Calculated properties

[GGA-PBEsol] Mg2Pt3Al in Cmmm, (010) surface, 12.3 Å film: γ_surf = 1.8 J m-2